| Formula | Symmetry | System | Method | Remark | Result | expt. |
|---|---|---|---|---|---|---|
| LiNiRhO4 | Imma, No. 74 | - | r2SCAN+U | - | atomic volume 10 A^3/atom | - |
| CuFeRh2O5 | P-6m2, No. 187 | - | r2SCAN+U | - | max. atomic moment 3.69 μB; energy of the lowest non-ferromagnetic order relative to the ferromagnetic state -295.5 meV per magnetic atom | - |
| PtSnS2 | Pmc21 | no spin | r2SCAN+rVV10 | - | calculated smallest direct band-gap energy Eg,dir 0.46 eV | - |
| CrSeI | Pmmn | - | r2SCAN+rVV10 | - | formation enthalpy -0.7 eV per atom | - |
| Fe3GaRh2O9 | R-3c | - | r2SCAN+U | - | stabilization energy of the most stable spin configuration found, collinear or not, relative to the trial's own configuration 20.8 meV per magnetic atom; energy gain of noncollinear order at fixed geometry 23.8 meV per magnetic atom; angle between the nearest non-collinear spins 120 deg; energy lowering from the most stable collinear to a non-collinear spin structure 20.8 meV per magnetic atom; energy gain of noncoplanar order over the lowest coplanar or collinear state 0.0 meV per magnetic atom; stabilisation of the most favourable collinear or non-collinear magnetic structure with respect to FM 295 meV per magnetic atom | - |
| RhZrSbSe5 | Pm | - | r2SCAN+rVV10 | - | formation enthalpy -0.8 eV per atom | - |
| Ca2PtHgAs2 | Pmmn, No. 59 | - | r2SCAN | - | formation enthalpy -1.0 eV per atom | - |
| PtGaTe3 | R-3, No. 148 | spin polarisation off | r2SCAN+rVV10 | - | formation enthalpy -0.3 eV per atom | - |
| Ge2WSe7 | C2 | - | r2SCAN+rVV10 | - | formation enthalpy -0.3 eV per atom | - |
| CuPdO2 | P4_2/mmc, No. 131 | - | r2SCAN+U | - | density 7.19 g/cm3 | - |
| TiNb4Se8 | P6_3/mmc, No. 194 | - | r2SCAN+rVV10 | - | atomic volume 21 A^3/atom | - |
| RuSiO4 | Cmcm, No. 63 | - | r2SCAN | - | max. atomic moment 1.05 μB; magnetization 0.00 T; energy of the lowest non-ferromagnetic order relative to the ferromagnetic state -17 meV per magnetic atom | - |
| Ba3La2Sb4 | P6_3/mcm, No. 193 | - | r2SCAN | the magnetic order is undecided | magnetization M 0.1 μB/atom | - |
| BiFe3O6 | R-3, No. 148 | - | r2SCAN+U+rVV10 | - | formation enthalpy -1.6 eV per atom | - |
| Be2BO2(BO3) | Ima2 | - | r2SCAN | - | density 2.62 g/cm3; decomposition energy ΔEd (compound minus competing phases) 2 meV per atom; E_coh 6.52 eV per atom | - |
| Cs2SnI4Cl2 | I4/mmm | - | r2SCAN | - | formation enthalpy -1.3 eV per atom | - |
| Al2TiO5 | C2/c, No. 15 | - | r2SCAN | - | density 4.13 g/cm3; E_coh 6.52 eV per atom | Al2TiO5 (Cmcm): density 3.77 g/cm³ (theoretical density) |
| Ca3ZnCoO6 | Cmcm, No. 63 | - | r2SCAN+U | - | magnetization M 0.0 μB/atom | - |
| Bi3Sb5Te3Se9 | P21/m | - | r2SCAN+rVV10 | - | density 6.42 g/cm3; E_coh 2.94 eV per atom | - |
| Ba3Sc2V2P2O5 | I4/mmm | - | r2SCAN | - | density 5.06 g/cm3; decomposition energy ΔEd (compound minus competing phases) 7 meV per atom; E_coh 5.76 eV per atom | - |
| Ti2Co3RhIn2 | Pn-3m | double counting: fixed, bands: r2scan, kelvin: 600 | r2SCAN+DMFT at 600 K with a fixed double counting, paramagnetic | - | DMFT bandgap Eg in the PM phase 0.0 eV; largest long-time local moment (z component, paramagnetic DMFT) 0.52 μB; largest single-axis instantaneous local moment from dynamical mean-field theory 1.54 μB | - |
| Fe11O16 | Cc, No. 9 | element: Fe | PBEsol+U+V (U and V by linear response) | - | largest atomic magnetic moment from PBEsol+U+V 3.90 μB | - |
| RuB3 | P-3, No. 147 | spin polarisation off | r2SCAN | - | density 6.40 g/cm3; E_coh 6.33 eV per atom; N(EF) 0.257 per eV per atom | - |
| Y3V4Ni2 | Fddd, No. 70 | - | r2SCAN | - | decomposition energy ΔEd (compound minus competing phases) 225 meV per atom; N(EF) 0.98 per eV per atom | - |